Simulation summary

CuHg₂GaSe₄ (space group I4̄2m) by the study of doping limits (r²SCAN+rVV10, against HSE06's band edges) → E_CBM − E_pin for n-type doping -0.26 eV, p-type pinning level E_pin − E_VBM 0.20 eV
Ba₃Ga₂O₆ (space group I4/mmm) by the study of doping limits (r²SCAN, against HSE06's band edges) → E_CBM − E_pin for n-type doping -0.064 eV, p-type pinning level E_pin − E_VBM 1.12 eV
BiAuO₂ (space group P2₁/m) by the study of doping limits (r²SCAN+rVV10, against HSE06's band edges) → E_CBM − E_pin for n-type doping 0.32 eV, p-type pinning level E_pin − E_VBM -0.22 eV
monoclinic HfO2 (space group P21/c) by the study of doping limits (r²SCAN, against HSE06's band edges) → E_CBM − E_pin for n-type doping -0.11 eV, p-type pinning level E_pin − E_VBM 0.92 eV
SrCa₂O₃ (space group P3̄m1) by the study of doping limits (r²SCAN, against HSE06's band edges) → E_CBM − E_pin for n-type doping 0.11 eV, p-type pinning level E_pin − E_VBM 0.09 eV
Ca₅ZnO₆ (space group C2/m) by the study of doping limits (r²SCAN, against HSE06's band edges) → E_CBM − E_pin for n-type doping 1.53 eV, p-type pinning level E_pin − E_VBM 0.72 eV
Ag₂HgGeTe₄ (space group I4̄) by the study of doping limits (r²SCAN, against HSE06's band edges) → E_CBM − E_pin for n-type doping -0.019 eV, p-type pinning level E_pin − E_VBM -0.01 eV
Mg₄Nb₂O₉ (space group P3̄c1) by the study of doping limits (r²SCAN, against HSE06's band edges) → E_CBM − E_pin for n-type doping 0.31 eV, lower of the n-type and p-type doping limits 0.31 eV
Bi₄GeTe₇ (space group P3̄m1) by the study of doping limits (r²SCAN+rVV10, against HSE06's band edges) → E_CBM − E_pin for n-type doping 0.53 eV, p-type pinning level E_pin − E_VBM 0.38 eV
SrAlTaO₅ (space group C2/c) by the study of doping limits (r²SCAN, against HSE06's band edges) → E_CBM − E_pin for n-type doping 0.46 eV, p-type pinning level E_pin − E_VBM 1.76 eV
Mg₂ZnS₃ (space group Cc) by the study of doping limits (r²SCAN, against HSE06's band edges) → E_CBM − E_pin for n-type doping 0.11 eV, p-type pinning level E_pin − E_VBM 0.29 eV, larger of the n-type and p-type doping limits 0.29 eV
RbSnO(AsO₄) (space group Pna2₁) by the study of doping limits (r²SCAN, against HSE06's band edges) → E_CBM − E_pin for n-type doping -0.16 eV